Relaxed structures from a DFT study of As on Ge's site next to Si on Ge's site in GeO2 (P42/mnm)

They can include metastable forms, forms that only their symmetry keeps from distorting, and reference structures, such as a clean host or a free molecule. Many lattices were held, and may come from another functional. Learned potentials proposed many of the starting structures, and made any amorphous part.

A supercell with the defect (1 As, 46 Ge, 96 O and 1 Si atoms, net moment 1 μB), relaxed in HSE06:
144
Lattice="0 8.8233 8.6103 8.8233 0 -8.6103 0 8.8233 -8.6103" pbc="T T T"
As 8.822 8.823 -17.18
O 7.509 7.509 -14.341
O 7.994 9.652 -12.975
O 7.973 5.27 -12.916
Ge 6.636 6.636 -12.918
O 5.27 7.972 -12.917
Ge 6.627 11.019 -12.92
Ge 8.82 4.413 -11.481
O 7.476 7.476 -11.479
Ge 4.414 8.82 -11.481
O 5.777 10.165 -11.486
O 7.482 11.87 -11.487
O 7.97 9.677 -10.057
O 5.268 12.379 -10.051
O 7.965 5.261 -10.042
Ge 6.614 6.615 -10.045
O 5.261 7.965 -10.041
O 3.562 9.681 -10.047
Ge 6.618 11.028 -10.048
O 7.965 14.084 -10.047
O 7.488 3.035 -8.599
Ge 4.411 4.412 -8.604
O 5.762 5.762 -8.609
O 3.035 7.488 -8.598
O 7.471 7.47 -8.614
Ge 4.409 8.826 -8.607
O 1.378 10.202 -8.603
O 5.763 10.177 -8.611
O 3.069 11.893 -8.603
O 7.47 11.884 -8.611
Ge 8.82 13.237 -8.607
O 5.755 14.577 -8.603
O 7.445 16.269 -8.603
Ge 6.619 2.205 -7.157
O 5.266 3.557 -7.175
O 3.557 5.266 -7.175
O 7.969 5.266 -7.177
Ge 2.204 6.619 -7.157
Ge 6.617 6.617 -7.177
O 5.266 7.969 -7.177
O 3.557 9.677 -7.167
O 7.969 9.677 -7.184
Ge 2.204 11.028 -7.155
Ge 6.617 11.029 -7.176
O 5.266 12.381 -7.166
O 7.97 14.09 -7.168
Ge 6.619 15.443 -7.154
O 7.981 0.841 -7.033
O 0.842 7.981 -7.03
O 5.745 1.363 -5.733
O 3.059 3.058 -5.74
O 7.46 3.078 -5.733
Ge 4.412 4.411 -5.735
Ge 8.822 4.415 -5.737
O 1.363 5.745 -5.732
O 5.765 5.765 -5.74
O 3.079 7.46 -5.732
O 7.472 7.472 -5.745
Si 0.001 8.823 -5.706
Ge 4.415 8.821 -5.738
O 1.315 10.138 -5.73
O 5.764 10.174 -5.74
O 3.049 11.872 -5.732
O 7.472 11.882 -5.74
Ge 4.412 13.235 -5.738
O 5.774 14.597 -5.731
O 0.829 7.994 -4.364
O 5.268 3.556 -4.303
O 3.556 5.267 -4.303
O 7.972 5.269 -4.302
Ge 2.197 6.626 -4.31
Ge 6.62 6.62 -4.307
O 5.27 7.972 -4.302
O 3.553 9.674 -4.306
O 7.969 9.678 -4.316
Ge 2.188 11.011 -4.308
Ge 6.617 11.029 -4.306
O 0.851 12.377 -4.306
O 5.264 12.382 -4.307
O 3.559 14.088 -4.307
O 3.063 3.063 -2.874
Ge 4.412 4.411 -2.874
O 1.341 5.777 -2.876
O 5.76 5.76 -2.875
O 3.046 7.482 -2.876
O 7.467 7.467 -2.869
Ge 0.001 8.822 -2.89
Ge 4.409 8.826 -2.871
O 1.347 10.171 -2.868
O 5.755 10.181 -2.873
O 3.056 11.88 -2.873
O 7.465 11.891 -2.873
Ge 0.003 13.233 -2.87
Ge 4.412 13.235 -2.871
O 1.359 14.578 -2.873
O 5.767 14.59 -2.873
O 3.069 16.288 -2.873
O 7.956 9.69 -1.474
O 0.867 16.779 -1.476
Ge 2.223 2.223 -1.439
O 0.858 3.563 -1.436
O 3.556 5.268 -1.44
Ge 2.206 6.617 -1.438
Ge 6.6 6.601 -1.44
O 0.854 7.969 -1.446
O 5.261 7.966 -1.436
O 3.563 9.681 -1.431
Ge 2.208 11.032 -1.435
Ge 6.611 11.035 -1.436
O 0.858 12.386 -1.431
O 5.266 12.381 -1.43
O 3.557 14.089 -1.43
Ge 2.212 15.435 -1.436
Ge 0.003 4.41 0.003
Ge 4.412 4.412 0.001
O 1.354 5.762 -0.001
O 3.061 7.47 -0.001
Ge 0 8.823 -0.012
Ge 4.413 8.82 0.003
O 1.353 10.176 -0.004
O 5.788 10.159 0.012
O 3.061 11.884 0.001
O 1.335 14.611 0.012
O 0.854 3.557 1.443
O 3.557 5.266 1.444
Ge 2.206 6.617 1.434
O 0.854 7.969 1.426
O 5.267 7.969 1.443
O 3.558 9.677 1.433
Ge 2.206 11.029 1.434
O 0.854 12.381 1.433
O 1.351 5.764 2.87
O 3.059 7.472 2.87
Ge 0 8.823 2.858
Ge 4.408 8.825 2.873
O 1.351 10.175 2.866
Ge 0.001 13.231 2.873
Ge 2.206 6.617 4.304
O 0.855 7.968 4.294
O 3.554 9.675 4.308
Ge 2.203 11.027 4.304
O 0.851 12.377 4.308
Ge 0 8.823 5.723
O 1.356 10.179 5.742
